DFT-PBE predicts that the (100) TiVW<sub>2</sub>N<sub>2</sub> surface in Imm2 (4.2 Å thick) has a theoretical electronic band gap of 0.00 eV.
PBE+D3(BJ) predicts that a sheet of BiSbTe3 in R-3m (2 layers) has an electron affinity of 4.40 eV.
DFT (r2SCAN) predicts that the (010) costibite CoSbS surface (9.7 Å thick) (remark: doubtful) has a density of states N(E) averaged over approximately E<sub>F</sub> ± 0.2 eV of 0.243 states/eV per atom.
DFT-PBE gives the (110) chalcopyrite CuGaSe<sub>2</sub> surface (8.1 Å thick) a VBM depth below vacuum of 5.15 eV.
DFT (LDA) gives a sheet of SnCuO2 in P4mm (1 layer) (remark: doubtful) a WF of 5.17 eV.
optB88-vdW predicts that a two-dimensional crystal of 1T-TiSe<sub>2</sub> in P-3m1 (layer count 2) has a density of states N(E) averaged over approximately E<sub>F</sub> ± 0.2 eV of 0.226 states/eV per atom.
DFT-PBEsol gives the (110) RuNi surface in P4/mmm (5.4 Å thick) a density of states N(E) averaged over approximately E<sub>F</sub> ± 0.2 eV of 1.618 states/eV per atom.
DFT-PBE gives F substituting for O (3-fold site) in NaBiTi2O6 in C2/m (1 in 18) (remark: doubtful) a maximum spin magnetic moment on a single atom of 0.113 μB.
DFT (LDA) gives the (001) fcc Al surface (16.1 Å thick) (remark: doubtful) a density of states N(E) averaged over approximately E<sub>F</sub> ± 0.2 eV of 0.482 states/eV per atom.
DFT-PBEsol gives Sn<sub>2</sub>SiGe<sub>3</sub> in P3m1 a density of states N(E) averaged over approximately E<sub>F</sub> ± 0.4 eV of 0.090 states/eV per atom.
DFT-PBEsol gives the (11-20) CrNi<sub>3</sub> surface in P-6m2 (6.2 Å thick) (remark: doubtful) a WF of 4.47 eV.
DFT-PBEsol predicts that a neutral vacant Cr site in FeCr<sub>2</sub>O<sub>4</sub> in Fd-3m (periodic cell with 28 atoms) has a density of states N(E) averaged over approximately E<sub>F</sub> ± 0.4 eV of 0.291 states/eV per atom, a near-E<sub>F</sub> spin polarization of 99.78 %, a cell spin magnetic moment of 2 μB and a maximum spin magnetic moment on a single atom of 3.205 μB.